{"formula": "K2CuAgHf2S6", "sg": "Amm2", "xc": "PET-OMat-S (machine-learned potential)", "remark": "doubtful: the cell and its end members may not have kept one structure", "mixing enthalpy with respect to Cmcm KCuHfS3 and Cmcm KAgHfS3 [meV atom⁻¹]": 2.184}